{"formula": "Zr3Ge3N8", "sg": "R-3m, rhombohedral", "xc": "DFT (PBE)", "hole effective mass (harmonic mean over directions) [m0]": 0.689}
{"formula": "Mg4As2O9", "sg": "P-3c1, trigonal", "case": "-1.2% equibiaxial strain in (0001)", "xc": "DFT (PBE)", "remark": "doubtful", "hole effective mass (harmonic mean over directions) [m0]": 3.110}